DFT results

When the (10-11) surface of GeSb2Se2Te2 (R-3m) (7.1 Å film) is calculated with DFT-r2SCAN, the average distance from each atom to its closest neighbor is 2.635 Å, the geometric slab thickness excluding atomic radii is 6.938 Å and the minimum nearest-neighbour distance is 2.458 Å.
We ran rev-vdW-DF2 on a nanosheet of GeSb2SeTe3 (R3m) (1 layer) and found that its average distance from each atom to its closest neighbor is 2.947 Å, its thickness excluding van der Waals radii is 10.87 Å and its lattice parameter along the a axis is 4.184 Å.
We ran DFT-PBE on a (100)-oriented surface of ZrHfO4 (I-4m2) (4.0 Å film) and found that its average distance from each atom to its closest neighbor is 1.985 Å, its geometric slab thickness excluding atomic radii is 2.458 Å and its minimum nearest-neighbour distance is 1.930 Å.
When the (010) surface of ZrTiN (Cmmm) (11.5 Å film) is calculated with DFT-PBE, the average distance from each atom to its closest neighbor is 2.146 Å, the geometric slab thickness excluding atomic radii is 10.56 Å and the minimum nearest-neighbour distance is 2.097 Å.
When a (001)-oriented surface of MoW2Si6 (C222) (13.2 Å film) is calculated with DFT-r2SCAN, the average distance from each atom to its closest neighbor is 2.497 Å, the geometric slab thickness excluding atomic radii is 11.10 Å and the minimum nearest-neighbour distance is 2.433 Å.
When a (110)-oriented surface of MoSi2-type Zr2Cu (6.8 Å film) is calculated with DFT-PBEsol, the average distance from each atom to its closest neighbor is 2.722 Å, the geometric slab thickness excluding atomic radii is 4.384 Å and the minimum nearest-neighbour distance is 2.708 Å.
When a (111)-oriented surface of Zr3Mg (Pm-3m) (10.2 Å film) is calculated with DFT-PBEsol, the average distance from each atom to its closest neighbor is 2.999 Å, the geometric slab thickness excluding atomic radii is 7.923 Å and the minimum nearest-neighbour distance is 2.972 Å.
We ran DFT-PBEsol on a (100)-oriented surface of Pd2GeSi (P21) (9.8 Å film) and found that its average distance from each atom to its closest neighbor is 2.465 Å, its geometric slab thickness excluding atomic radii is 8.497 Å and its minimum nearest-neighbour distance is 2.391 Å.